First-principles data

Crystal & Space group & Method & Mixing enthalpy with respect to Pm$\bar{3}$m VPt$_3$ and Pm$\bar{3}$m VPd$_3$ [meV per atom] & Poisson's ratio (Voigt–Reuss–Hill average) & Longitudinal acoustic velocity (polycrystalline average) [km s⁻¹] & Shear sound speed (polycrystalline) [km s⁻¹] & Elastic-constant Debye temperature T$_D$ [K] \\
\hline
V$_2$Pd$_5$Pt & I4/mmm, no. 139 & DFT-PBEsol & -10.68 & 0.304 & 5.432 & 2.883 & 396.3 \\